Computed values

mBEEF run on Cd2HgS2Te (Imm2), neutral antisite S on the Te sublattice, 30-atom simulation cell, with respect to the elemental phases (remark: doubtful: it includes the strain energy of another functional's geometry) finished: formation energy = -0.2 eV
HSE run on La6In2NO (Fm-3m), neutral vacant O site, 40-atom simulation cell, with respect to the elemental phases (remark: doubtful: it includes the strain energy of another functional's geometry) finished: formation energy = 6.8 eV
r²SCAN run on Pb2AlTaO6 (Fm-3m), neutral O interstitial, 30-atom cell, from the pure elements finished: formation energy = 2.0 eV
HSE run on La2PtAl3 (R-3m), neutral vacant La site, 24-atom simulation cell, with respect to the elemental phases (remark: doubtful: it includes the strain energy of another functional's geometry) finished: formation energy = 2.4 eV